Simulation summary

With DFT-r2SCAN, we obtain for Sc2Pt2Al3Si in Cm a ρλ along the worst axis of 48.4 ×10⁻¹⁶ Ω m². Calculations on AgInF5 in Immm with DFT-r2SCAN yield an effective mass of holes in the a direction of 1.2 m_e and a b-axis hole effective mass of 39 m_e. With DFT-r2SCAN, we obtain for FrLiZnS2 in I-4m2 a me* (∥ ab) of 0.23 m_e and an effective mass of electrons along the crystallographic c axis of 0.30 m_e. Calculations on SrCu9Al4 in I4/mcm with DFT-r2SCAN yield an imaginary part of the dielectric constant due to interband transitions at 3 eV of 9.7 and an imaginary part of the dielectric constant due to interband transitions at 5 eV of 5.1.